Computed values

| Formula | Space group | System | Functional | Remark | Result |
|---|---|---|---|---|---|
| triniobium aluminide (Nb3Al) | Pm-3n | free-standing 0.77 nm diameter [111] nanowire, 24 atoms per repeat, as Al6Nb18, 300 K, current along the wire | PBEsol + non-self-consistent spin-orbit coupling on rescaled r²SCAN geometries | not checked against measurements; functionals differ widely on its moments; very sensitive to the Fermi level | ballistic Landauer conductance 5.01 G₀; Sharvin conductance per unit cross section GSh/A 0.841 ×10¹⁵ S/m²; conductance per unit cross section relative to bulk in the ballistic limit 0.889; σ/σ_bulk in the constant relaxation time approximation with τ = τ_bulk 0.839 |
| one C atom interacting with a free-standing 1H-WSe2 monolayer containing one V_Se on its top face | - | - | rev-vdW-DF2 on r²SCAN+rVV10 geometries | r2SCAN+rVV10 missed the one such barrier measured; bonds of the sheet break open; partly strain, at r2SCAN+rVV10's lattice constant | energy of the penetration transition state with respect to the isolated atom -2.70 eV |
| a-GaZnO (Ga:Zn = 5:1) | - | 14 O atoms (those within 4 Å of the defect) at an O vacancy (charge 0; the missing O was bonded to 3 Ga and 1 Zn; nearest metals Ga at 1.6 Å, Ga at 1.8 Å, Ga at 2.1 Å, Zn at 2.7 Å and Ga at 3.5 Å) | r2SCAN | not checked against measurements; a learned potential made the glass | average defect-induced change in the initial-state O 1s binding energy of the same atoms -0.02 eV |
| SiH2Cl2 adsorbed on bare WC(0001), ending in W | - | coverage 1.14 per nm², intact | r²SCAN+rVV10 | at best metastable, as a reacted form is lower in r2SCAN+rVV10 | deformation energy of the substrate 0.11 eV; deformation energy of the adsorbate 2.00 eV; interaction energy of the strained adsorbate and surface in the distortion/interaction analysis -5.10 eV; change in nonlocal dispersion energy on adsorption -0.46 eV; ΔZPE of adsorption -0.02 eV; highest harmonic vibrational frequency of the adsorbate 1624 cm-1 |
| polar orthorhombic (Pca21) ZrO2 with Ce on 6.25% of the cation sites | - | (001) film at +3% biaxial strain, one quasi-random Zr30Ce2O64 cell, uniform polarization reversal with the polar and spacer layers swapping roles | r²SCAN+rVV10 | - | cell volume per cation at the saddle point 36.03 Å^3; calculated band gap Eg (at the transition state) 2.30 eV |
| gaseous Si(NEtMe)(OMe)3 | - | name: (ethylmethylamino)trimethoxysilane | G0W0@ωB97X-D3(BJ)//ωB97X-D3(BJ) | - | IE of occupied level 13, numbered from the top with degenerate levels merged 15.4 eV; IE of occupied level 14, numbered from the top with degenerate levels merged 15.4 eV; IE of occupied level 15, numbered from the top with degenerate levels merged 15.8 eV; IE of occupied level 16, numbered from the top with degenerate levels merged 16.5 eV; IE of occupied level 17, numbered from the top with degenerate levels merged 16.6 eV; IE of occupied level 18, numbered from the top with degenerate levels merged 17.8 eV |
| Al vacancy in the near-interface region of Si3N4 on polar-face Al0.25Ga0.75N | - | 5.8 Å into the Al0.25Ga0.75N from interface 1, the metal face, (0001), of Al0.25Ga0.75N against Si3N4, at a site bonded to 4 N | HSE06 | one site in one model; this method missed its lab check | vertical transition level relative to the valence band maximum of Al0.25Ga0.75N, q = -2 → -3 3.11 eV; lattice relaxation energy following the vertical -2 → -3 transition 0.78 eV; vertical transition level relative to the valence band maximum of Al0.25Ga0.75N, q = -3 → -2 1.75 eV; lattice relaxation energy following the vertical -3 → -2 transition 0.58 eV; configuration coordinate displacement ΔQ for the -2/-3 transition 2.0 amu^½ Å |
| hydroxylated bixbyite In2O3(111), with 3.4 bridging OH per nm² | - | reaction O-H* + Ti(NMe2)4 → O-Ti(NMe2)3* + HNMe2 (first ligand exchange), 1.78 nm² cell | HSE06-D3(BJ)//r²SCAN+rVV10 | r2SCAN+rVV10 missed its lab check on barriers; a barrierless path may exist; a lower path may exist; other bonds change too | surface reaction barrier from the adsorbed reactant, E_act 0.34 eV; ΔE‡ measured from the infinitely separated reactants -1.35 eV; barrier for the back reaction of the adsorbed products 1.26 eV; overall activation energy, largest rise from any state to a later one, with desorption included 0.55 eV |
| InP (110) surface, bare before adsorption, with 8.2 × 10¹⁴ Br atoms/cm² adsorbed | - | 1.47 nm² cell | rev-vdW-DF2//r²SCAN+rVV10 | a rebuilt layer, which a real surface needn't reach; r2SCAN+rVV10 missed its lab check on level shifts | vacuum level shift relative to the unmodified surface, referenced to the electrostatic potential deep in the slab 1.54 eV |
| melt-quenched amorphous InGaZnO4 (quench rate 3 K/ps) | - | O atom (of a hydroxyl; neighbours Zn at 2.05 Å (which has 5 O), Zn at 2.08 Å (5 O), In at 2.34 Å (5 O); H at 0.973 Å; 0.97 Å from the defect) at interstitial H (charge +1; as a hydroxyl; nearest metals Zn at 2.5 Å, Zn at 2.6 Å, In at 2.7 Å, Zn at 2.9 Å and Zn at 3.0 Å) | r²SCAN with a full core hole | such values missed their lab check; a learned potential made the glass | O K-edge absorption onset shift relative to the same atom without the defect 1.64 eV; defect-induced shift of the same atom's O K-edge absorption centroid 0.67 eV |
| clean rutile TiO2(110) | - | ordered monolayer of the phosphonic acid C7H9O3P (R-PO(OH)2 → RPO3H* + H*, R = benzyl, H* on a surface anion) | BEEF-vdW on rev-vdW-DF2 geometries | not checked against measurements; sensitive to the slab's thickness; a small difference, which magnifies errors; at one density or more, not every molecule is bonded to the surface; at one density or more, protons moved, so the layer isn't quite the equation's product | ΔE per added molecule (3.49 → 5.23 molecules/nm², ΔE < 0 favorable) 0.2 eV |
| Ru(CH3C(CH)CHC(CH2)CH3) adsorbed on Ru(10-15) precovered with 13.3 O per nm² | - | 1.35 nm² cell | r²SCAN+rVV10//rev-vdW-DF2 | the same calculation in rev-vdW-DF2 missed its lab check on clean surfaces; the layer rearranges into a higher form than its reference, and a lower one may exist; the search may have missed a lower arrangement of the layer; it binds differently on the clean surface | ΔE_ads relative to the clean surface (positive = weaker adsorption) 3.17 eV |
| Mo3Al intermetallic | Pm-3n | B trapped at a vacancy of Al, B next to 12 Mo | RPBE on rescaled r²SCAN geometries | not checked against measurements | interstitial B–vacancy binding energy without zero-point correction (positive = attractive) 4.05 eV; B–vacancy binding energy (relative to interstitial B, positive for attraction, with r2SCAN ZPE correction) 4.12 eV |
| hydroxyl-covered MgO(111) bearing 13.1 bridge-bonded OH per nm² | - | W atom (bonded to 6 F, and to O of the surface) of intact adsorbed WF6, coverage 1.09 per nm² | HSE06 ΔSCF on r²SCAN+rVV10 geometries | its lab check passed, but had no case like this; its calibration, in a metal, may not carry over; at best metastable, as a reacted form is lower; a bond of the surface opens; less sure, as electrons probably drifted into a level that the hole pulls down; functionals disagree widely; less sure for a transition metal in a compound | EB(W 4f7/2) (adsorbate-free surface E_vac = 0, calibrated to one experimental line) 39.99 eV |
| gas-phase dissociative electron attachment e⁻ + Mn(OH)(acac) → Mn(acac)⁻ + OH | - | acac: acetylacetonato | PBE0-D3(BJ)//ωB97X-D3(BJ) | not checked against measurements | thermochemical threshold at 0 K 3.91 eV |
| silicon carbodiimide nitride (Si2CN4) | Aea2 | Sb substitutional on C | HSE06 | the carriers may be the host's own; a charge may not be stable; the host's gap may be too narrow; this method missed its lab check | E(1+/0) - E_VBM 0.69 eV; E_CBM - E(1+/0) 5.10 eV |
| a-InGaO (In:Ga = 1:1) | - | In atom (with a share of the trapped electrons; neighbours O at 2.17, 2.18, 2.19 and 2.30 Å; nearest metal In at 2.87 Å; 2.07 Å from the defect) at an O vacancy holding one H (charge -1; as H on metal; the missing O was bonded to 4 In; nearest metals In at 2.0 Å, In at 2.1 Å, In at 2.3 Å, In at 2.4 Å and In at 3.8 Å) | HSE06 ΔSCF on r²SCAN geometries | not checked against measurements; a learned potential made the glass; it may ionize in a larger cell; metals trap two of the electrons, and in HSE06 such forms are almost never as stable as charge +1; without the cell's charged background, about 0.2 eV higher per unit of positive charge | In 3d core-level shift (CLS) from the mean In binding energy in the pristine film -0.57 eV |
| (Ba, Hf) co-substituted perovskite SrTiO3 (4 Ba on Sr sites and 4 Hf on Ti sites per 8 formula units) | - | one quasi-random cell, stress-free, space group Cc | r²SCAN+rVV10 | not checked against measurements | O-projected weight of the valence band edge 0.97; Ti contribution to the conduction band minimum 0.82; O contribution to the conduction band minimum 0.08; Hf contribution to the conduction band minimum 0.07 |
| adatom of H on free-standing monolayer WSe2 (2H) under 2% biaxial compression | - | - | HSE06 | - | q at EF = E_VBM + Eg/2 0.00 e; largest stable q (signed) 1 e; most negative thermodynamically stable charge -1 e |
| 4H-silicon carbide | P6_3mc | Os substitutional on Si, 4H polytype, charge +1, spin 1/2, on the quasi-cubic site of Si, about Cs symmetry, nucleus: Si with 4 C at 1.87 to 1.91 Å, 3.09 Å from the atom with the most spin, mean of 2 alike | HSE06 | the isotropic part lacks core polarization | A_iso(²⁹Si) -34.4 MHz; A_dip(²⁹Si) (A∥ = A_iso + 2A_dip) -3.94 MHz |
| AlN(0001) with 0.75 ML NH2 and 0.25 ML NH3 together capping every top Al atom | - | F atom (in ClF, which has no bond to the surface; bonded to Cl) of reacted ClF3 (split into ClF2 (with no bond to the surface) and F (on H)), coverage 1.00 per nm² | r²SCAN on r²SCAN+rVV10 geometries | the slab has an unscreened polarization field; other products may be lower | ground-state q_Bader(F) -0.50 e |
| CH3CH2OH adsorbed on the (111) surface of rhodium precovered with 1.3 hfac per nm² | - | 1.57 nm² cell, hfac: hexafluoroacetylacetonate | rev-vdW-DF2 | - | shortest O-Rh distance (adsorbate O, surface Rh) 2.15 Å; longest C–H bond in the adsorbed species 1.11 Å; intramolecular C–C bond length of the adsorbed species 1.51 Å; d_C–O of the adsorbed species 1.46 Å; d_O–H of the adsorbed species 1.00 Å |
| β-Si3N4(10-10) terminated by 4.5 NH2 and 4.5 NH per nm², after substitution of 4.5 NH2 per nm² by Br | - | 1.32 nm² cell | r²SCAN+rVV10 | - | broken back-bond count per simulation cell 0 |
| the aqueous oxidation of the Ge-Si bond of Ge(OH)F2-SiH3 (a cluster model of SiGe) by H2O2 | - | 3 further explicit waters, etchant at 1 mol/L, multistep oxidation | LC-ωPBE-D3(BJ)/SMD//B3LYP-D4 | this method missed its lab check | complexation free energy at 25 °C (reactant complex minus separated reactants) 22.3 kJ/mol; Gibbs energy of the first intermediate relative to the separated reactants (with the bond broken and nothing in its place, 25 °C) 2.1 kJ/mol; G_IM2 − ΣG(isolated reactants) at 25 °C (bond-cleaved intermediate with the vacated site unoccupied) -11.0 kJ/mol; Gibbs energy of the third transition state relative to the separated reactants (Si-O forms, Si-O breaks and 2 H transfers, 25 °C) 50.8 kJ/mol; relative free energy of intermediate 3 with respect to the isolated reactants (bond broken and not replaced, at 25 °C) -7.4 kJ/mol; ΔG(TS4) vs. separated reactants (2 H transfers, 25 °C) -5.0 kJ/mol |
| a-In-Sn-Zn-O (In:Sn:Zn = 1:1:1) containing an H_i defect | - | 150-atom sample no. 1, Fermi level at the conduction band minimum, against ½H2 | HSE06 | a learned potential made the glass; not checked against measurements | minimum formation energy among the sites for charge +1 -1.67 eV; most-stable-site formation energy (charge -1, only hydridic H counted at -1) 1.12 eV |
| pristine Al(111) after an uptake of 10.9 Br atoms nm⁻² | - | recoil ejection of AlBr2 from the surface, kick along the outward normal to the group AlBr2 as a whole, which has 2 Al-Br bonds to the surface and whose Al lies 2.06 Å below the highest atom, 0.83 nm² cell at 0 K, one trajectory after a recoil of 1.834 eV | r²SCAN molecular dynamics | may be off, as the trajectory didn't conserve energy well | PE gain (t = 1441.51 fs) 1.11 eV; PE gain (t = 1558.38 fs) 1.01 eV |
| α-cristobalite SiO2(101) with 4.9 single silanols per nm² | - | loss peak (mostly the O-H stretch of OH bonded to Hf; the higher in wavenumber of 2 such) in the infrared difference spectrum (after less before, reacting groups only, field normal to the surface, 20 cm-1 line width) of the step Hf-O-H* + AlMe3 → Hf-O-AlMe2* + CH4 (earlier: HfCl4 binds at O-H and loses Cl as HCl, then H2O replaces the grafted group's Cl with OH, releasing HCl (three times)), 1.6 nm² cell | r²SCAN+rVV10 | such values missed their lab check in r2SCAN+rVV10; the product may have lower forms | harmonic frequency 3928 cm-1 |
| H at the Σ13 (510)[001] symmetric tilt grain boundary in fcc Cu | - | interstitial, 1.02 solute atoms per nm² | r2SCAN | - | nearest-neighbour H–Cu spacing (minimum) 1.76 Å; Q_Bader of solute H -0.29 e; extra boundary-normal displacement of the grains compared with the clean boundary (positive = expansion) 0.02 Å |
| diamond(111) with each topmost C atom bonded to one H atom | - | band of the antisymmetric Hf-N stretch of N bonded to two C and Hf (mixed with the torsion of CH3 bonded to N; skeletal bend at N bonded to two C and Hf; 2 modes per cell) at the reacting site after the step C-H* + Hf(NMe2)4 → C-Hf(NMe2)3* + HNMe2, 0.9 nm² cell | PBEsol | the product may have lower forms | average interatomic distance in the bonds that stretch 2.034 Å |
| amorphous In-Ga-Zn-O (In:Ga:Zn = 1:3:2) | - | O atom (neighbours Zn at 1.84 Å (which has 4 O), Ga at 1.96 Å (4 O), In at 2.11 Å (5 O), Zn at 2.16 Å (5 O); 2.35 Å from the defect) at interstitial H (charge -1; as H on metal; nearest metals Ga at 1.8 Å, In at 2.1 Å, Ga at 2.5 Å, Zn at 2.6 Å and Ga at 2.6 Å) | r²SCAN ΔSCF | not checked against measurements; a learned potential made the glass; usually not the lowest form at this charge; without the cell's charged background, about 0.2 eV higher per unit of positive charge | O 1s core-level shift (CLS) from the mean O binding energy in the pristine film -0.69 eV |
| attack of H2O2 on the oxidized titanium nitride surface model Ti(OH)3-NHTi(OH)3 in water that cleaves Ti–N and leaves O–O intact | - | 3 further explicit waters, etchant at 1 mol/L, a path on which the metal first binds the new group | ωB97M-V/SMD//B3LYP-D4 | this method missed its lab check; includes the metal's uptake of water; the metal may hold too few waters; forms with a further bridge, which can be much lower, were left out | complexation free energy at 25 °C (reactant complex minus separated reactants) -19.5 kJ/mol; activation free energy from the separated reactants to the first transition state (Ti–O bond formation) at 25 °C -18.9 kJ/mol; Gibbs energy change at 25 °C from the separated reactants to the first intermediate (bond uncleaved, metal bearing a new group other than water) -26.5 kJ/mol; Gibbs free energy of the second transition state (H transfer) relative to the separated reactants at 25 °C -17.4 kJ/mol; second-intermediate free energy referenced to the free reactants (bond not yet broken, entering group other than water bonded to the metal, 25 °C) -43.5 kJ/mol; ΔG(separated reactants → H-transfer TS3) at 25 °C -40.9 kJ/mol |
| AlH3Cl* + ZrCl3* → ZrHCl3* + AlH2Cl* on the Al-terminated (110) surface of D0₂₃ ZrAl3 | - | - | harmonic transition-state theory on optB88-vdW//rev-vdW-DF2 | the same calculation in rev-vdW-DF2 missed its lab check on barriers | log10 of the forward rate coefficient in s⁻¹ per surface site at 200 °C, for unit coverages of the reactants 12.3; log10 of the forward rate coefficient in s⁻¹ per surface site at 300 °C, for unit coverages of the reactants 12.5; log10 of the forward rate coefficient in s⁻¹ per surface site at 400 °C, for unit coverages of the reactants 12.6; log10 of the reverse reaction rate per site in s⁻¹ at unit coverages and 300 °C 5.2 |